Computed values

HSE06 run on N on O's site near the interface of amorphous Al2O3 on bixbyite In2O3(001), 7.2 Å into the bixbyite In2O3 from interface 1 (remark: one site in one model; shallow levels aren't counted; the defect moves or rebonds away from this site; a more oxidized form may be more stable) finished: stable charge with the Fermi level at the VBM of bixbyite In2O3 = 5 e